Simulation summary

crystal & symmetry & system & method & lowest optical phonon at the zone centre (negative if imaginary) [cm⁻¹] \\
\hline
trigonal AlGa$_{3}$N$_{2}$As$_{2}$ & No. 156 & - & PET-OMat-S (machine-learned potential) & 48.24 \\
LaY2Ga & P4/mmm & - & PBEsol & 75.02 \\
orthorhombic Zn$_{3}$HgS$_{2}$Se$_{2}$ & No. 25 & - & BEEF-vdW & 28.61 \\
trigonal Zn$_{2}$HgCdSe$_{4}$ & No. 156 & at p = 6 GPa & HSE06 & 13.00 \\
tetragonal GaLiTe$_{2}$ & No. 140 & - & PET-OMAD-S (machine-learned potential) & -74.97 \\
orthorhombic Ga$_{2}$NSb & No. 26 & uniaxial [100] strain of +2.4% & PET-OMat-S (machine-learned potential) & 54.59 \\
tetragonal CuCo$_{2}$Si$_{2}$ & No. 127 & - & MACE-MPA-0 (machine-learned potential) & 48.38 \\
Fe2SnGe & P4/mmm & - & LDA & 83.80 \\
Ge3SeS5 & P3m1 & - & r2SCAN+D3(BJ) & 23.43 \\
SrC$_{2}$-I & - & biaxial ε$_{∥}$ = -1.2%, (110) plane & PBEsol & 186.6 \\
hexagonal TaZrSi & No. 189 & - & MACE-MPA-0 (machine-learned potential) & 106.6 \\
rhombohedral AlGa$_{4}$P$_{3}$As$_{2}$ & No. 160 & - & GFN1-xTB (tight binding) & 40.20 \\